Simulation summary

Q: What does r2SCAN+U give for TcNiF6 (R-3, #148)?
A: The energy difference ΔE = E(AFM) − E(FM) with both states in the same structure is -27.4 meV per magnetic atom, the change in E_AFM − EFM per 1% volume expansion is 1.68 meV per magnetic atom, the excess volume ΔV/V of the FM configuration over the antiparallel configuration is 1.65 %, the ferromagnetic moment size normalised to that in the antiparallel configuration is 1.02, the absolute value of the change in E(↑↓) − E(↑↑) for a volume expansion of 1% is 1.68 meV per magnetic atom and the magnitude of the critical volume strain for the energy crossover of the two magnetic orderings is 15.1 %.

Q: What does r²SCAN give for Np2ScIr3 (P63/mmc)?
A: The magnetic moment is 0.00 μB/atom.

Q: What does HSEsol give for Li2BeF4 (I-42m)?
A: The magnetic moment is 0.00 μB/atom.

Task: estimate the r²SCAN result for Pt4AlSi (P4/nmm).
Answer: formation energy -0.85 eV atom⁻¹

Task: estimate the r²SCAN result for Pt2KS3 (R-3m, #166).
Answer: calculated bandgap 1.42 eV

Task: estimate the r²SCAN result for ZrHfO4 (P-4m2, #115).
Answer: atomic volume 11.2 Å^3/atom

Q: What does r²SCAN give for Co2Cu3O8 (R3m, #160)?
A: The maximum magnetic moment on an individual atom is 2.71 μ_B, the μ_0M_s is 0.09 T, the absolute spin polarisation at the Fermi level is 85 % and the magnetic energy difference ΔE = E_other − EFM (lowest-energy other order) is -128 meV per magnetic atom.

Q: What does r²SCAN give for MnVSi4 (P4/mmm, #123)?
A: The calculated bandgap is 0.00 eV.

Task: estimate the HSE06 result for ZrSe2I2 (C2/m, #12).
Answer: calculated bandgap 1.91 eV

Task: estimate the r2SCAN+U+rVV10 result for WSF4 (I4mm, #107).
Answer: formation energy -2.18 eV atom⁻¹

Q: What does PBEsol+DMFT at 600 K with a fixed double counting give for C14 Co2Mg (double counting: fixed, kelvin: 600)?
A: The magnetic-ion character at the poorer band edge in DMFT, set to 0 if gapless or if a wide band determines the gap is 0.0 %.

Q: What does r2SCAN+U give for VMgRbCl6 (P312, #149)?
A: The formation energy is -1.90 eV atom⁻¹.